Simulation summary

Q: What does r²SCAN+rVV10 give for HfCp2Cl2 adsorbed on bare Cu(111) (coverage 1.14 per nm², intact)?
A: The shortest bond from adsorbate Cl to surface Cu is 2.49 Å, the largest change in Hf-Cl bond length on adsorption is 0.070 Å and the largest change in Hf-C bond length on adsorption is -0.019 Å.